{"compound": "Ru growth on Ru(10-11) by thermal ALD with EBBDRu followed by H2O", "system": "doses: 10 Pa for 2 s then 100 Pa for 10 s, with 5 s purges, PhEt: ethylbenzene", "method": "a mean-field microkinetic model on optB88-vdW//rev-vdW-DF2 (worse than guessing on published processes)", "remark": "this model missed its lab check; the precursor already loosens a ligand as it lands; the model has no sink for the precursor's carbon, so any that stays limits growth; no growth of Ru, with solid C favoured; that may be false, as this functional puts deposition too far uphill; not yet steady", "net Ru atom uptake per ALD cycle at 200 °C [atoms/nm²]": 0.015}